DFT results

With RPBE//r²SCAN+rVV10, we obtain for the etch step (*O)2SiCl2 + HCl(g) + H2O(g) → (*O)SiCl3 + *OH + H2O(g) (HCl breaking the Si-O back bond, with H2O as the proton's relay; once the site has reacted with 1 HCl) on α-cristobalite SiO2(101) with 4.9 Cl per nm² (1.63 nm² cell) (remark: not checked against measurements) a co-adsorption energy of both molecules before reaction (negative if bound) of 0.04 eV, a reaction energy (from the separated reactants to the separated products) of 1.32 eV, a reaction energy (from the separated reactants to the separated products, at the best site found) of 0.29 eV and a reaction energy (from the separated reactants to the adsorbed products, before desorption) of 1.25 eV.

With HSE06-D3(BJ)//r²SCAN+rVV10 with a ωB97M-V cluster correction, we obtain for the etch step (*N)SiF3 + HF(g) + HF(g) → *NH + HF(g) + SiF4(g) (HF breaking the last Si-N back bond, with a second HF as the proton's relay; once the site has reacted with 2 HF; the site also has a dative bond to *NH2) on amorphous Si3N4 functionalized with NH2 (4.3/nm²) and NH (4.3/nm²) (Si site with initial bond lengths Si–F 1.61, 1.61 and 1.63 Å, Si–N 1.73 and 2.15 Å, cleavage of the 1.73 Å bond, 1.16 nm² surface cell) (remark: not checked against measurements; one patch of a glass that a learned potential made; one site of one small amorphous model; the surface is metastable, as it has a lower form) a co-adsorption energy of both molecules before reaction (negative if bound) of -1.40 eV.

Calculations on the etch step (*Ge)(*GeH)Ge(OH)2 + H2O(g) + H2O(g) → (*GeH)Ge(OH)3 + *GeH + H2O(g) (H2O breaking the Ge-Ge back bond, with a second H2O as the proton's relay; once the site has reacted with 1 H2O) on H-terminated Ge(110) (one H per surface Ge atom) (computational cell spanning 1.36 nm² in the surface plane) with rev-vdW-DF2//r²SCAN+rVV10 (remark: not checked against measurements) yield a co-adsorption energy of both molecules before reaction (negative if bound) of -1.01 eV, a reaction energy (from the separated reactants to the separated products) of -0.36 eV, a reaction energy (from the separated reactants to the adsorbed products, before desorption) of -0.61 eV and a desorption energy of the gaseous product of 0.25 eV.